Relaxed structures from a DFT study of the reaction InCH3(g) → InCH3* (adsorption of a growth species) on clean GaP(110)

They can include metastable forms, forms that only their symmetry keeps from distorting, and reference structures, such as a clean host or a free molecule. Many lattices were held, and may come from another functional. Learned potentials proposed many of the starting structures, and made any amorphous part.

A slab (1 C, 30 Ga, 15 H, 1 In and 30 P atoms), relaxed in r2SCAN+rVV10 with the first 24 atoms held:
77
Lattice="11.5332 0 0 0 10.8736 0 0 0 25" pbc="T T F"
H 1.922 3.625 6
H 5.767 3.625 6
H 9.611 3.625 6
H 1.922 9.062 6
H 5.767 9.062 6
H 9.611 9.062 6
H 0 0.534 6.114
H 3.844 0.534 6.114
H 7.689 0.534 6.114
H 0 5.97 6.114
H 3.844 5.97 6.114
H 7.689 5.97 6.114
P 0 1.359 7.282
P 3.844 1.359 7.282
P 7.689 1.359 7.282
Ga 1.922 2.718 7.282
Ga 5.767 2.718 7.282
Ga 9.611 2.718 7.282
P 0 6.796 7.282
P 3.844 6.796 7.282
P 7.689 6.796 7.282
Ga 1.922 8.155 7.282
Ga 5.767 8.155 7.282
Ga 9.611 8.155 7.282
P 1.919 4.012 9.22
P 5.767 4.024 9.208
P 9.615 4.012 9.219
Ga 0.001 5.375 9.181
Ga 3.838 5.375 9.181
Ga 7.696 5.374 9.181
P 1.92 9.447 9.223
P 5.767 9.443 9.209
P 9.614 9.447 9.223
Ga 0 10.811 9.181
Ga 3.847 10.804 9.171
Ga 7.686 10.804 9.171
P 0 1.284 11.132
P 3.846 1.294 11.103
P 7.688 1.294 11.103
Ga 1.923 2.654 11.125
Ga 5.767 2.667 11.104
Ga 9.61 2.654 11.124
P 0.001 6.69 11.145
P 3.837 6.705 11.128
P 7.699 6.705 11.127
Ga 1.919 8.073 11.12
Ga 5.768 8.055 11.092
Ga 9.617 8.074 11.121
P 5.767 4.087 13.014
P 5.767 9.395 12.981
P 1.928 9.452 13.049
P 9.606 9.453 13.05
Ga 3.884 10.773 13.017
Ga 7.649 10.774 13.017
P 1.955 4.009 13.076
P 9.581 4.01 13.075
Ga 0.002 5.351 13.141
Ga 0 10.798 13.092
Ga 3.851 5.461 13.173
Ga 7.684 5.461 13.172
Ga 5.768 2.349 14.493
Ga 1.898 2.248 14.585
Ga 9.639 2.25 14.585
Ga 1.941 7.698 14.587
Ga 9.596 7.698 14.587
Ga 5.768 8.094 14.96
P 3.904 1.124 15.087
P 7.631 1.126 15.087
P 0.001 1.078 15.192
P 0.001 6.575 15.163
P 3.884 6.649 15.197
P 7.653 6.649 15.196
In 5.772 10.225 16.562
H 5.754 1.533 18.215
C 5.772 0.462 18.422
H 4.89 0.193 19.006
H 6.67 0.218 18.992

A slab (1 C, 30 Ga, 15 H, 1 In and 30 P atoms), relaxed in r2SCAN+rVV10 with the first 24 atoms held:
77
Lattice="11.5332 0 0 0 10.8736 0 0 0 25" pbc="T T F"
H 1.922 3.625 6
H 5.767 3.625 6
H 9.611 3.625 6
H 1.922 9.062 6
H 5.767 9.062 6
H 9.611 9.062 6
H 0 0.534 6.114
H 3.844 0.534 6.114
H 7.689 0.534 6.114
H 0 5.97 6.114
H 3.844 5.97 6.114
H 7.689 5.97 6.114
P 0 1.359 7.282
P 3.844 1.359 7.282
P 7.689 1.359 7.282
Ga 1.922 2.718 7.282
Ga 5.767 2.718 7.282
Ga 9.611 2.718 7.282
P 0 6.796 7.282
P 3.844 6.796 7.282
P 7.689 6.796 7.282
Ga 1.922 8.155 7.282
Ga 5.767 8.155 7.282
Ga 9.611 8.155 7.282
P 1.919 4.013 9.219
P 5.766 4.024 9.208
P 9.614 4.012 9.219
Ga -0.001 5.376 9.181
Ga 3.837 5.375 9.181
Ga 7.695 5.374 9.181
P 1.919 9.447 9.223
P 5.767 9.442 9.209
P 9.614 9.447 9.223
Ga 0 10.811 9.182
Ga 3.848 10.803 9.171
Ga 7.686 10.804 9.171
P 0 1.284 11.132
P 3.846 1.294 11.102
P 7.688 1.294 11.104
Ga 1.923 2.654 11.123
Ga 5.767 2.667 11.105
Ga 9.611 2.655 11.123
P 0 6.69 11.144
P 3.835 6.705 11.127
P 7.698 6.705 11.128
Ga 1.917 8.073 11.119
Ga 5.767 8.055 11.092
Ga 9.615 8.074 11.12
P 5.767 4.087 13.015
P 5.767 9.395 12.98
P 1.928 9.453 13.048
P 9.605 9.454 13.048
Ga 3.884 10.772 13.014
Ga 7.649 10.774 13.017
P 1.954 4.009 13.075
P 9.58 4.01 13.075
Ga 0.001 5.352 13.141
Ga 0 10.799 13.092
Ga 3.85 5.461 13.172
Ga 7.684 5.46 13.172
Ga 5.769 2.35 14.495
Ga 1.898 2.249 14.584
Ga 9.637 2.248 14.584
Ga 1.939 7.7 14.585
Ga 9.594 7.7 14.585
Ga 5.766 8.094 14.96
P 3.904 1.125 15.083
P 7.631 1.124 15.088
P 0.001 1.079 15.193
P 0 6.577 15.162
P 3.881 6.65 15.196
P 7.652 6.651 15.196
In 5.751 10.23 16.56
H 5.93 1.517 18.231
C 5.729 0.461 18.422
H 4.749 0.361 18.894
H 6.495 0.064 19.092
